First-principles data

When Rb$_{4}$MgCo$_{3}$F$_{12}$ (space group Im$\bar{3}$m, No. 229) is calculated with PBE+U, the formation energy is -2.85 eV per atom.
We ran PBEsol on VZr$_{2}$S$_{3}$Se$_{3}$ (space group P3m1, No. 156) (remark: doubtful: it includes the strain energy of another functional's geometry) and found that its formation energy is -1.21 eV per atom.
When L12 ScPd$_{3}$ is calculated with AM05 (remark: doubtful: it includes the strain energy of another functional's geometry), the formation energy is -0.85 eV per atom.
When Mn$_{6}$SiGeC$_{2}$ (space group P4/mmm, No. 123) is calculated with PBE, the formation energy is -0.15 eV per atom.
When TaMo$_{2}$ (space group I4/mmm, No. 139) is calculated with MACE-MPA-0 (machine-learned potential), the formation energy is -0.16 eV per atom.
We ran PBEsol on Ge$_{3}$Si$_{7}$ (space group R3m, No. 160) and found that its formation energy is 0.01 eV per atom.
When In$_{2}$GeSiO$_{7}$ (space group Cm, No. 8) is calculated with PW91 (remark: doubtful: it includes the strain energy of another functional's geometry), the formation energy is -1.89 eV per atom.
We ran vdW-DF-cx on CuCd$_{4}$As$_{3}$ (space group P$\bar{6}$m2, No. 187) (remark: doubtful: it includes the strain energy of another functional's geometry) and found that its formation energy is 0.14 eV per atom.